* MgCd2Se3 [Imm2], (010) surface, 12.8 Å film: r²SCAN calculated smallest direct gap 2.080 eV